Calculated properties

When Bi12SiO20 (I23) is measured, the shear modulus is 33 GPa, the Young's modulus is 84 GPa, the Poisson's ratio is 0.28, the C11 is 129.8 GPa and the C12 is 29.7 GPa (cubic, single crystal, 298 K). AM05 predicts that sillenite-type bismuth silicon oxide has an isotropic shear modulus of 29.8 GPa, an isotropic Young's modulus of 75.7 GPa, an isotropic Poisson's ratio of 0.272, an elastic constant C11 of 114 GPa, an elastic constant C12 of 25.7 GPa and an elastic constant C13 of 25.7 GPa.

BLYP gives SrGa2O4 [P21/c] an electronic permittivity of 3.35.

OFR2 predicts that Heusler AlHfNi₂ has a spin moment of Ni of 0.00 μB.

Measurements on Cs3Sb2I9 (P-3m1) find a band gap of 2.04 eV (2D layered, approximate). HSE06, corrected for spin-orbit coupling gives layered caesium antimony iodide a calculated band gap of 1.87 eV.